First-principles data

formula	system	method	remark	quadrupole coupling C_Q of ⁶⁷Zn [MHz]	field-gradient asymmetry η
low-density amorphous InGaZnO4 (5.53 g/cm³)	Zn atom (bonded to 4 O at 1.91 to 2.03 Å) (the higher in coupling of 2 such), non-defective cell, melt-quench realization 1	r2SCAN	such values missed their lab check; a learned potential made the glass	-14.0	0.89